Simulation summary

Task: estimate the LDA result for laitakarite (Bi4Se2S) (at 1.5 GPa).
Answer: lowest optical phonon at the zone centre (negative if imaginary) 33.53 cm⁻¹

Q: What does HISS give for YNbN2 (P63/mmc) (+4.5% biaxial strain in the (0001) plane, other dimensions held)?
A: The lowest optical phonon at the zone centre (negative if imaginary) is 105.7 cm⁻¹.

Task: estimate the r2SCAN result for HgSnSrO2Br2 (Cm) (on the lattice of SrSnHgO2Cl2).
Answer: lowest optical phonon at the zone centre (negative if imaginary) 58.54 cm⁻¹, mean electronic relative permittivity 4.883 and long-wavelength refractive index (mean over directions) 2.210

Task: estimate the EAM (force field) result for Pd4Au (Immm).
Answer: lowest optical phonon at the zone centre (negative if imaginary) 59.18 cm⁻¹

Q: What does r2SCAN give for NaClF6 (R-3)?
A: The lowest optical phonon at the zone centre (negative if imaginary) is -62.58 cm⁻¹, the mean electronic relative permittivity is 2.620, the long-wavelength refractive index (mean over directions) is 1.619 and the birefringence (extraordinary less ordinary index) is 0.054.

Q: What does r2SCAN give for Al4Co5Ge (P4/mmm)?
A: The lowest optical phonon at the zone centre (negative if imaginary) is 93.57 cm⁻¹.

Q: What does EAM (force field) give for Pt2Co (Immm)?
A: The lowest optical phonon at the zone centre (negative if imaginary) is 93.44 cm⁻¹.

Task: estimate the HSE06 result for ordered Ga0.25Al0.75As0.25Sb0.75 (Amm2).
Answer: lowest optical phonon at the zone centre (negative if imaginary) 52.73 cm⁻¹

Q: What does MACE-MPA-0+D3(BJ) (machine-learned potential) give for HOF (P212121) (at 4 GPa) (remark: doubtful: it relaxed to a cell whose proportions differ from the given one's by over 8%)?
A: The lowest optical phonon at the zone centre (negative if imaginary) is 111.7 cm⁻¹.

Task: estimate the HSE06 result for GaPtZr (P6_3/mmc).
Answer: lowest optical phonon at the zone centre (negative if imaginary) 55.91 cm⁻¹

Task: estimate the PBEsol result for CaMgO2 (R-3m).
Answer: lowest optical phonon at the zone centre (negative if imaginary) 207.9 cm⁻¹, mean electronic relative permittivity 3.684, long-wavelength refractive index (mean over directions) 1.919 and birefringence (extraordinary less ordinary index) -0.005

Q: What does PBEsol give for AlCuCo (I4mm)?
A: The lowest optical phonon at the zone centre (negative if imaginary) is 210.4 cm⁻¹.

Task: estimate the PBEsol result for RbO2F2 (C2/m).
Answer: lowest optical phonon at the zone centre (negative if imaginary) -36.54 cm⁻¹

Task: estimate the HSE06 result for dinickel boride (I4/mcm) (+2.4% uniaxial strain along [001], other dimensions held).
Answer: lowest optical phonon at the zone centre (negative if imaginary) 100.6 cm⁻¹

Task: estimate the SevenNet-0+D3(BJ) (machine-learned potential) result for CaC4S4 (I4_1/amd).
Answer: lowest optical phonon at the zone centre (negative if imaginary) -62.27 cm⁻¹

Task: estimate the PBEsol result for Na3TeF (Pm-3m).
Answer: lowest optical phonon at the zone centre (negative if imaginary) 107.8 cm⁻¹

Task: estimate the PBEsol result for copper(I) tetracyanoborate (P-43m) (-0.8% biaxial strain in the (001) plane).
Answer: lowest optical phonon at the zone centre (negative if imaginary) 87.50 cm⁻¹, mean electronic relative permittivity 3.271, long-wavelength refractive index (mean over directions) 1.808 and birefringence (extraordinary less ordinary index) 0.017

Q: What does PBEsol give for Mg3Hg3S5Te (P3m1)?
A: The lowest optical phonon at the zone centre (negative if imaginary) is 12.00 cm⁻¹.

Q: What does r2SCAN give for Cd5MgTe6 (R3)?
A: The lowest optical phonon at the zone centre (negative if imaginary) is 29.61 cm⁻¹, the mean electronic relative permittivity is 6.808 and the long-wavelength refractive index (mean over directions) is 2.609.

Q: What does r2SCAN give for hafnium diselenide (P2_1/c)?
A: The lowest optical phonon at the zone centre (negative if imaginary) is 51.59 cm⁻¹.

Task: estimate the r²SCAN+rVV10 result for Sb3S2 (I4/mmm).
Answer: lowest optical phonon at the zone centre (negative if imaginary) -98.24 cm⁻¹

Q: What does r2SCAN give for MoZnSrBaO6 (F-43m)?
A: The lowest optical phonon at the zone centre (negative if imaginary) is -69.50 cm⁻¹, the mean electronic relative permittivity is 4.852, the long-wavelength refractive index (mean over directions) is 2.203 and the birefringence (extraordinary less ordinary index) is 0.000.

Q: What does HSE06 give for MgHgZnCdTe4 (Cm) (-3% biaxial strain in the (010) plane, other dimensions held)?
A: The lowest optical phonon at the zone centre (negative if imaginary) is 23.03 cm⁻¹.

Task: estimate the PBEsol result for NaGeO6I (P312) (-3% biaxial strain in the (0001) plane, other dimensions held).
Answer: lowest optical phonon at the zone centre (negative if imaginary) 158.8 cm⁻¹